Mg3Cu3S4Te2 [#156], pressurized to 4 GPa by PBEsol -> N(E) within ~0.4 eV of E_F 0.499 states/eV per atom
In4AlGaP2As4 [#8], (001) in-plane biaxial strain of +1.5%, no out-of-plane cell relaxation by HSE06 -> wavenumber of the lowest-lying optical phonon at the Brillouin zone centre (negative if imaginary) 50.55 1/cm
ScNbB2 [#38] by PBEsol+DMFT -> largest long-lived d-shell local moment in the paramagnetic state 0.142 μB, largest instantaneous d-shell magnetic moment 1.707 μB, m*/m_band 1.061
ErFe2Si2 [#139], +2% (001) biaxial strain by rev-vdW-DF2+U -> magnetic moment per atom 0.51 μB/atom
VRh [P2/m], +2% biaxial strain in the (001) plane, other dimensions held by PET-OMat-S (machine-learned potential) -> strain energy 16.23 meV per atom, avg. in-plane stress (+ = tension) 9.034 GPa
Al4N3P [#156] by PET-OMat-S (machine-learned potential) -> C44 75.07 GPa, polycrystalline Poisson's ratio ν (Hill average) 0.264, calculated Vickers hardness (empirical relation) 12.04 GPa, isotropic aggregate V_P 9.141 km/s, shear sound speed (polycrystalline) 5.177 km/s, Debye temperature from elastic wave velocities 736.0 K
Au3CuAg2 [#12], +3% axial strain in the [010] direction by r2SCAN -> N(E) within ~0.2 eV of E_F 0.266 states/eV per atom, strain energy 1.422 meV per atom, uniaxial stress (+ tensile, − compressive) 1.055 GPa
Si2STeSe2 [Cm] by r2SCAN+D3(BJ) -> atomic volume 29.5 Å^3/atom